WTaMoRu5 (space group Cm); SG4; near-Fermi-level density of states (DOS, window half-width ≈ 0.4 eV): 0.892 states/eV per atom; enthalpy of mixing ΔH_mix from the Fmm2 end members WMo2Ru5 and WTa2Ru5: -0.845 meV atom⁻¹
Sr2RuCuO6 (strontium ruthenium copper oxide) (space group R3, no. 146); DFT (PBEsol); cell volume per atom: 11.9 Å³ per atom
intermetallic La2Ni3IrSn4 (space group P-4m2, no. 115), neutral point defect V_La, 30-atom cell, from the pure elements; PET-OMat-S (machine-learned potential); formation energy E_f: 3.85 eV
WMoSTe3 (space group P3m1), Br substituting for S (next to 3 Mo), 1 in 6; r2SCAN0 (remark: doubtful: a missing or small moment may come from starting with too little spin, or none); cell spin magnetic moment: 0.000 Bohr magnetons; maximum atom-resolved spin moment: 0.005 Bohr magnetons
MgCd3Se3Te (space group P3m1), (11-20) surface, 8.7 Å film; HISS; conduction band minimum below the vacuum level: 3.70 eV
TaWS3Te (space group P1, no. 1), neutral point defect Te_Ta (6-fold site), 24-atom cell, from the pure elements; PET-OMAD-S (machine-learned potential) (remark: doubtful: it includes the strain energy of another functional's geometry); formation energy E_f: 5.99 eV
Co2ZrSi2 (cobalt zirconium silicide) (space group I4/mmm, no. 139), point defect Ge_Si, 1 in 10; DFT (r2SCAN); energy of substitution: 0.83 eV
Co4AsSb3 (space group Pmm2, no. 25), neutral point defect As_i, 32-atom cell, from the pure elements; DFT (PBEsol) (remark: doubtful: a label or description may not fit the structure that was computed); formation energy E_f: 2.57 eV
Rb5KAsBi (space group P3m1); DFT (r2SCAN); enthalpy of mixing ΔH_mix from the P-6m2 end members K6AsBi and Rb6AsBi: 7.666 meV atom⁻¹
InGa5P6 (indium gallium phosphide) (space group Pmm2, no. 25); hybrid DFT (HSE06); calculated widest DOS gap near the Fermi level E_F: 2.172 eV; calculated energy gap between occupied and unoccupied states: 2.172 eV
LaIr2Ge (lanthanum iridium germanide) (space group I4_1/amd, no. 141), neutral point defect V_La, 32-atom cell; DFT (PBEsol); near-Fermi-level density of states (DOS, window half-width ≈ 0.4 eV): 0.498 states/eV per atom
Ni4ZnO8 (nickel zinc oxide) (space group R-3m, no. 166); HISS (remark: not the ground state); maximum atom-resolved spin moment: 1.757 Bohr magnetons
intermetallic MgPtPdAl(110) slab (space group F-43m, no. 216), 13.1 Å film; optB88-vdW; work function: 4.30 eV
ZnO (zinc oxide) (space group Pnma, no. 62), (001) surface plane, 13.0 Å film; DFT (PBEsol); surface energy γ: 0.62 J m⁻²
intermetallic MgPt6Pd (space group Fm-3m, no. 225), point defect Li_Mg, 1 in 4; r2SCAN+SOC (remark: doubtful); energy of substitution: 0.62 eV
Ba2Bi2S5 (barium bismuth sulfide) (space group C2/m, no. 12), (100) surface plane, 11.8 Å film; HISS+SOC (remark: doubtful: it includes the strain energy of another functional's geometry); surface energy γ: 0.20 J m⁻²